[r2SCAN with a full core hole] amorphous In-Ga-Zn-O (In:Ga:Zn = 1:4:1), O atom (neighbours Ga at 1.90 Å (which has 4 O), Zn at 1.99 Å (5 O), Ga at 2.00 Å (3 O); 2.53 Å from the defect) at an O vacancy (charge 0; the missing O was bonded to 3 Ga; nearest metals Ga at 2.2 Å, Ga at 2.3 Å, Ga at 2.3 Å, Zn at 2.8 Å and Ga at 3.1 Å) (remark: such values missed their lab check; a learned potential made the glass; includes a lasting rearrangement of the glass): shift of the onset of the O K-edge absorption (relative to the same atom without the defect) = -1.13 eV, shift of the centroid of the O K-edge absorption (relative to the same atom without the defect) = -0.35 eV
[r2SCAN with half a core hole] In-Ga-O in the amorphous phase (In:Ga at. ratio 1:2), O atom (neighbours Ga at 1.83 Å (which has 4 O), Ga at 1.86 Å (4 O), In at 2.17 Å (5 O); 2.64 Å from the defect) at an O vacancy (charge 0; the missing O was bonded to 2 In and 2 Ga; nearest metals Ga at 1.5 Å, In at 1.8 Å, In at 2.2 Å, Ga at 2.5 Å and Ga at 3.7 Å) (remark: such values missed their lab check; a learned potential made the glass): shift of the onset of the O K-edge absorption (relative to the same atom without the defect) = -0.36 eV, shift of the centroid of the O K-edge absorption (relative to the same atom without the defect) = -0.29 eV